According to PET-OMat-S+D3(BJ) (machine-learned potential), SrCaMgAsP (Cmc2_1) has a formation energy of -1.11 eV per atom.
According to r2SCAN+D3(BJ), SbAsS2F2 (Pmn2_1) has an effective mass of electrons of 0.47 m_e.
According to HSE06, Rh3Ru (Pm-3m) (using the Rh3Co cell parameters) has a theoretical bandgap of 0.00 eV.
According to PBEsol, Zn6SnO8 (Fm-3m) has a cell volume per atom of 10.7 Å3/atom.
According to PET-OMAD-S (machine-learned potential), Ca3MgTe4 (Pm-3m) has a Hill shear modulus of 26.30 GPa, an E_Hill of 63.88 GPa, a maximum zone-centre vibrational frequency of the computational cell of 188.0 1/cm, a mixing enthalpy with respect to Fm-3m CaTe and Fm-3m MgTe of 30.21 meV per atom, a polycrystalline Poisson's ratio ν (Hill average) of 0.214 and an aggregate compressional wave velocity V_P of 3.988 km/s.
At the HSE06 level, LaYH4 (P4/mmm) (superlattice with 1/1 periodicity) shows a formation energy of -0.76 eV per atom.
According to PET-OMat-S (machine-learned potential), ZrTiNSe (R3m) has a cell volume per atom of 14.7 Å3/atom.
According to r2SCAN+D3(BJ), Sr2PtH4 (I4/mmm) (-2% isotropic strain within the (001) plane) has a cell volume per atom of 13.9 Å3/atom.
According to HISS, LiInSSe (I2_12_12_1) (-1.5% [100] uniaxial strain) has a theoretical bandgap of 3.28 eV.
According to HSE06, MnPdCuGe2 (I-4m2) has a net magnetic moment μ of 0.79 μB/atom.
According to PBEsol, Ag2GaBO4 (I-4) (+0.75% isotropic strain within the (001) plane) has a lowest zone-center optical phonon frequency (negative if imaginary) of 54.87 1/cm.
At the HSE06 level, V2TaSn (Cmcm) (-1.5% biaxial strain in the (001) plane) shows a theoretical bandgap of 0.00 eV.
At the MACE-MPA-0 (machine-learned potential) level, SnSi2 (Imma) (-2.25% isotropic strain within the (001) plane) shows an elastic strain energy of 6.372 meV per atom and a ⟨σ_∥⟩ (tension positive) of -1.860 GPa.
According to PBEsol, Al2PNbO8 (Cmmm) has a bulk modulus B of 235 GPa.
According to r2SCAN, hexagonal close-packed Al (+3.6% [1-100]/[0001] shear strain) (remark: doubtful) has an elastic strain energy of 2.636 meV per atom.
At the r2SCAN level, Si4Se5SO2 (C2) shows an effective mass of electrons of 0.59 m_e.